First-principles data

At the r²SCAN+rVV10 level, BaPbGeS$_{4}$ [P2$_{1}$/m, No. 11] shows an average QTAIM atomic volume of Ba of 26.9 Å^3, an average QTAIM atomic volume of Pb of 24.1 Å^3, an average QTAIM atomic volume of Ge of 12.0 Å^3 and an average QTAIM atomic volume of S of 30.0 Å^3.
At the r2SCAN level, Li3IrH4 [Cmcm] shows a calculated E$_{g}$ of 0.35 eV.
At the r2SCAN level, Sc2Si9B36C [Cm] shows a centre of gravity of the occupied C 2p states with respect to the top of the valence band of -3.60 eV.
At the r²SCAN+rVV10 level, Sc$_{2}$Se$_{3}$ [P2$_{1}$/m, No. 11] shows a bulk-to-shear modulus ratio of 1.73, a speed of sound (longitudinal) of 4.37 km s⁻¹, a transverse sound velocity of 2.50 km s⁻¹, a Debye sound velocity v$_{D}$ of 2.77 km s⁻¹, a Debye temperature of 285 K and a lower limit of lattice thermal conductivity of 0.62 W/m·K.
At the r²SCAN+rVV10 level, C15H17NO2 [P-1] shows a m$_{e}$* at 15° from the (010) plane normal of 9.4 m_e, an electron effective mass m$_{e}$* at 22° to [1$\bar{1}$0] of 11 m_e and an electron effective mass along a direction 17° from [001] of 29 m_e.
At the r2SCAN level, MgZrAu$_{6}$ [C2/m, No. 12] shows a reflectance at 450 nm of 54 %, a reflectance at 550 nm of 57 %, a reflectance at 633 nm of 59 % and a reflectance at 650 nm of 60 %.
According to r²SCAN shifted to the HSE06 gap, Li$_{4}$AlOsO$_{6}$ [C2, No. 5] has a n(589 nm) nearly ⊥ ab of 2.00, a 589 nm refractive index along an indicatrix axis inclined at 23° to b of 2.11 and an index of refraction at 23° to the a-axis for a wavelength of 589 nm of 2.19.
At the r2SCAN level, Y$_{4}$AsP$_{2}$ [Cmcm, No. 63] shows an atomic volume of 24.6 Å³ per atom.